When Ba$_2$CaWO$_6$ in #12 is calculated with DFT (r2SCAN), the mean interatomic distance between barium and its 12 nearest neighbouring atoms is 2.980 angstrom.